Computed values

1. Ni6Sc5Ti [#71]: r2SCAN average QTAIM atomic volume of Sc 10.9 Å^3, average QTAIM atomic volume of Ti 10.3 Å^3, average QTAIM atomic volume of Ni 19.7 Å^3
2. GeSn3 [#115]: r2SCAN average QTAIM atomic volume of Sn 33.0 Å^3, average QTAIM atomic volume of Ge 29.2 Å^3
3. B14CaMg [#74]: r2SCAN average QTAIM atomic volume of Ca 11.6 Å^3, average QTAIM atomic volume of Mg 4.4 Å^3, average QTAIM atomic volume of B 8.1 Å^3
4. Ta3O8 [Pmma]: r2SCAN average QTAIM atomic volume of Ta 9.1 Å^3, average QTAIM atomic volume of O 14.8 Å^3
5. Cr3Ni13 [#38]: r2SCAN average QTAIM atomic volume of Cr 9.9 Å^3, average QTAIM atomic volume of Ni 11.2 Å^3
6. La2LiP3Rh4 [#115]: r2SCAN average QTAIM atomic volume of Li 3.0 Å^3, average QTAIM atomic volume of La 19.7 Å^3, average QTAIM atomic volume of Rh 18.7 Å^3, average QTAIM atomic volume of P 16.7 Å^3
7. AuSc2Si2 [#127]: r2SCAN average QTAIM atomic volume of Sc 11.3 Å^3, average QTAIM atomic volume of Au 25.8 Å^3, average QTAIM atomic volume of Si 19.4 Å^3
8. SZn [#156]: r2SCAN average QTAIM atomic volume of Zn 13.1 Å^3, average QTAIM atomic volume of S 26.0 Å^3